Computed values

cubic BaTe(100) on hexagonal Sc2O2S(0001) by r²SCAN+rVV10 with HSE06 band edges → barrier height for holes going from the film to the substrate 1.12 eV, barrier height for electrons going from the substrate to the film -0.0838 eV
cubic ZnAl2O4(100) on cubic BaSnO3(100) by r²SCAN+rVV10 with HSE06 band edges → barrier height for holes going from the film to the substrate -2.14 eV, barrier height for electrons going from the substrate to the film 1.32 eV
palmierite-type Ba3P2O8(0001) on orthorhombic AlInN2(010) [wurtzite (10-10)] by r²SCAN+rVV10 with HSE06 band edges → barrier height for holes going from the film to the substrate -1.39 eV, barrier height for electrons going from the substrate to the film 3.15 eV
Ruddlesden-Popper Ba2ZrS4(001) on tetragonal AlGaAs2(001) [zincblende (100)] by r²SCAN+rVV10 with HSE06 band edges → barrier height for holes going from the film to the substrate -1.78 eV, barrier height for electrons going from the substrate to the film -2.17 eV
triclinic Nb2Se9(010) on hexagonal MoS2(0001) by r²SCAN+rVV10 with HSE06 band edges → barrier height for holes going from the film to the substrate -0.183 eV, barrier height for electrons going from the substrate to the film -0.142 eV
cubic ScN(100) on cubic La2O3(110) by r²SCAN+rVV10 with HSE06 band edges → barrier height for holes going from the film to the substrate 2.41 eV, barrier height for electrons going from the substrate to the film -1.57 eV
orthorhombic K2S3(100) on cubic GeTe(110), coincidence cell 2 by r²SCAN+rVV10 with HSE06 band edges → barrier height for holes going from the film to the substrate -2.04 eV, barrier height for electrons going from the substrate to the film 0.0465 eV
I4/mmm Ba2SnO4(001) on P42/mnm TiO2(100), fit 2 by r²SCAN+rVV10 with HSE06 band edges → barrier height for holes going from the film to the substrate 2.16 eV, barrier height for electrons going from the substrate to the film 3.20 eV
c-BN(100) on tetragonal BaSe3(001) by r²SCAN+rVV10 with HSE06 band edges → barrier height for holes going from the film to the substrate -0.724 eV, barrier height for electrons going from the substrate to the film 3.21 eV
tetragonal Cu2CdSnS4(001) on cubic GaAs(100) by r²SCAN+rVV10 with HSE06 band edges → barrier height for holes going from the film to the substrate -1.21 eV, barrier height for electrons going from the substrate to the film -1.44 eV
orthorhombic V2MoO8(010) on cubic GaAs(110) by r²SCAN+rVV10 with HSE06 band edges → barrier height for holes going from the film to the substrate -0.881 eV, barrier height for electrons going from the substrate to the film -0.239 eV
F-43m AlAs(110) on C2/m Y2Si2O7(110) by r²SCAN+rVV10 with HSE06 band edges → barrier height for holes going from the film to the substrate 3.54 eV, barrier height for electrons going from the substrate to the film -1.10 eV
monoclinic SrNb2O6(010) on cubic GaAs(110) by r²SCAN+rVV10 with HSE06 band edges → barrier height for holes going from the film to the substrate -3.58 eV, barrier height for electrons going from the substrate to the film -0.377 eV
eulytite-type Bi4Ge3O12(100) on kesterite Cu2ZnSnS4(100) by r²SCAN+rVV10 with HSE06 band edges → barrier height for holes going from the film to the substrate -2.23 eV, barrier height for electrons going from the substrate to the film 1.02 eV
P3121 GeO2(10-11) on P42/mnm TiO2(100) by r²SCAN+rVV10 with HSE06 band edges → barrier height for holes going from the film to the substrate -1.35 eV, barrier height for electrons going from the substrate to the film 0.708 eV
Pnma Ca2Ge(100) on F-43m BP(110) by r²SCAN+rVV10 with HSE06 band edges → barrier height for holes going from the film to the substrate 1.13 eV, barrier height for electrons going from the substrate to the film -0.123 eV